Calculated properties

Au2CdSiSe2Te2 (C2); PBEsol; bulk modulus K 33 GPa
Mg2PbSb4Si (I-4, no. 82), +1.6% biaxial (001) strain at constant perpendicular cell length; HSE12; computed E_g^dir 0.930 eV; strain energy E_s 4.845 meV atom⁻¹; mean in-plane normal stress in the tension-positive convention 1.434 GPa
AsBO3Sr3 (P6_3/mmc, no. 194); SevenNet-l3i5 (machine-learned potential); G_H 32.83 GPa; E_Hill 82.31 GPa; elastic stiffness c11 124.7 GPa; elastic stiffness c12 44.77 GPa; elastic stiffness c13 27.53 GPa; elastic stiffness c33 74.04 GPa
MgSeTeZn (Cc, no. 9); TPSSh; computed E_gap 2.7 eV
Mg-Y-Cu-Ag compound MgYCu3Ag (R3m, no. 160); HSE12s; computed E_gap 0.0 eV
AgSSeY (Cmm2, no. 35), uniaxial strain ε = +2.25% along [010]; r2SCANh; computed E_gap 1.9 eV
CuCdAlS3 (Cm), +1% biaxial strain in the (001) plane; HSE06; volume per atom 21 Å³ per atom
Ru-Ni compound Ru5Ni (P4/mmm, no. 123), constrained to the Fe5Ni lattice; r²SCAN; computed E_gap 0.0 eV